First-principles data

amorphous Ga-Zn-O with Ga:Zn = 5:1, Ga atom (bonded to 4 O; 3.28 Å from the defect) at interstitial H (charge -1; as H on metal; nearest metals Ga at 1.6 Å, Ga at 1.6 Å, Ga at 2.9 Å, Ga at 3.0 Å and Ga at 3.3 Å) / r2SCAN (remark: not checked against measurements; a learned potential made the glass; usually not the lowest form at this charge; without the cell's charged background, about 0.2 eV higher per unit of positive charge; with the core hole its sign may differ) / Ga 1s binding energy shift in the initial-state approximation, relative to the Ga mean in the pristine film: 0.03 eV / Ga 1s binding energy shift in the initial-state approximation, relative to the same atom without the defect: -0.12 eV
amorphous Ga2O3 (a-Ga2O3), Ga atom (bonded to 4 O and 1 H; to 4 O without the defect; 1.76 Å from the defect) at an O vacancy holding two H (charge +2; as one H on metal and a hydroxyl; the missing O was bonded to 3 Ga; nearest metals Ga at 1.8 Å, Ga at 1.8 Å, Ga at 2.3 Å, Ga at 2.9 Å and Ga at 3.3 Å) / r2SCAN (remark: not checked against measurements; a learned potential made the glass; without the cell's charged background, about 0.2 eV higher per unit of positive charge; with the core hole its sign may differ) / Ga 1s binding energy shift in the initial-state approximation, relative to the Ga mean in the pristine film: 0.49 eV / Ga 1s binding energy shift in the initial-state approximation, relative to the same atom without the defect: 0.55 eV
amorphous Ga-Zn-O with Ga:Zn = 2:1, Ga atom (bonded to 4 O; 2.88 Å from the defect) at interstitial H (charge -1; as H on metal; nearest metals Ga at 1.6 Å, Zn at 2.1 Å, Ga at 2.3 Å, Ga at 2.9 Å and Ga at 3.1 Å) / r2SCAN (remark: not checked against measurements; a learned potential made the glass; usually not the lowest form at this charge; includes a lasting rearrangement of the glass; without the cell's charged background, about 0.2 eV higher per unit of positive charge; with the core hole its sign may differ) / Ga 1s binding energy shift in the initial-state approximation, relative to the Ga mean in the pristine film: -0.32 eV / Ga 1s binding energy shift in the initial-state approximation, relative to the same atom without the defect: -0.28 eV
amorphous In-Ga-O with In:Ga = 1:5, Ga atom (bonded to 5 O; 2.92 Å from the defect) at interstitial H (charge -1; as H on metal; nearest metals Ga at 1.6 Å, Ga at 2.3 Å, Ga at 2.4 Å, Ga at 2.9 Å and In at 3.2 Å) / r2SCAN (remark: not checked against measurements; a learned potential made the glass; usually not the lowest form at this charge; without the cell's charged background, about 0.2 eV higher per unit of positive charge; with the core hole its sign may differ) / Ga 1s binding energy shift in the initial-state approximation, relative to the Ga mean in the pristine film: -0.02 eV / Ga 1s binding energy shift in the initial-state approximation, relative to the same atom without the defect: 0.08 eV